First-principles data

compound & system & functional & remark & result \\
\hline
clean Si(111)-(2×2) adatom reconstruction & reaction GeH3SiH3(g) → GeH2SiH3* + H* (dissociative adsorption; GeH2SiH3 goes to the Si adatom and H to the Si rest atom) at an adatom and the nearest rest atom (bare Si and bare Si), periodic surface cell, 1.54 nm² & rev-vdW-DF2//r2SCAN+rVV10 & not checked against measurements & adsorption energy of the reactant before it reacts (negative values mean binding) -0.38 eV; E(product) − E(separated reactants) -1.94 eV \\
ZrCl$_{4}$ adsorbed on Co(0001) precovered with 1 ML H in fcc hollows & molecular adsorption, coverage 1.19 nm⁻² & vdW-DF2 & not checked against measurements & binding energy to the surface (negative if bound) -0.42 eV \\